First-principles data

compound; symmetry; functional; spectral position of the reflectivity minimum [nm]; R at the reflectance dip [%]
Hf2GaSb3; #115; DFT-r2SCAN; 560; 43
RbPtP; #187; r²SCAN+rVV10; 400; 21
CrNi2Pd; #123; DFT-r2SCAN; 440; 50
V3Te4; #12; DFT-r2SCAN; 700; 32